At the GGA-PBEsol level, the band of the bend of OH bonded to Si (mixed with the Si-O stretch of OH bonded to Si; motion of the slab's own bonds; 3 modes per cell) at the reacting site before the step O-H* + Si(nPr)(OMe)3 → O-Si(nPr)(OMe)2* + MeOH on (101) surface of α-cristobalite SiO2 with 4.9 Q³ silanols/nm² (1.6 nm² cell) (remark: such values missed their lab check in r2SCAN+rVV10) shows an intensity-weighted band center in the harmonic approximation of 992 cm-1.
According to LAK on r2SCAN geometries, an O atom (bonded to 3 Ga; 3.86 Å from the defect) at an O vacancy with one H 3.0 Å away (charge -1; as H on metal; the missing O was bonded to 3 Ga; the metals nearest to the vacant site are Ga at 1.4 Å, Ga at 1.7 Å, Ga at 2.2 Å, Ga at 3.5 Å and Ga at 3.5 Å) in amorphous In-Ga mixed oxide with a molar In-to-Ga ratio of 1:5 (remark: such values missed their lab check; a learned potential made the glass; metals trap two of the electrons, and in HSE06 such forms are almost never as stable as charge +1; includes a lasting rearrangement of the glass) has a ¹⁷O QCC (C_Q) of 4.59 MHz.
At the DD-r2SCAN level, the Ca-vacancy pair (Ca_Hf–Va_O) in monoclinic HfO2 (on the O site with 3 Hf neighbours at a mean 2.08 Å, net spin 0 μB at charge +2 and 1 μB at charge +1, in a metastable form at charge +2) (remark: may be a broken-symmetry spin state; one charge is never the lowest (negative U); the host also self-traps holes; from an extrapolated curve; such barriers missed their lab check, and real ones can be far lower) shows a classical hole capture barrier at charge +1 from the configuration coordinate diagram of 0.05 eV and a Marcus barrier for valence-band hole capture by the +1 charge state of 0.06 eV.
According to binary-encounter-Bethe (BEB) theory on G0W0 levels//ωB97X-D3(BJ), gaseous n-C4F9 (name: nonafluorobutyl radical) (remark: this method missed its lab check) has a peak total electron-impact ionisation cross-section of 16.0 Å².